Compound, Case, Method, Remark, ΔBE(F 1s) vs. F bonded to Xe in XeF2(g) [eV], Final-state term of ΔBE(F 1s) vs. gas-phase XeF2 (reference F bonded to Xe) [eV]
fluorinated (-111) face of monoclinic-phase HfO2 carrying 18.3 fluorine atoms per square nanometer, "F atom (bonded to Xe) of intact adsorbed XeF2, adsorption density 0.76 nm⁻²", r2SCAN ΔSCF on r2SCAN+rVV10 geometries, "not checked against measurements; the surface is metastable, as it has a lower form; a bond of the surface opens; less sure, as electrons probably drifted into a level that the hole pulls down", 0.85, -1.52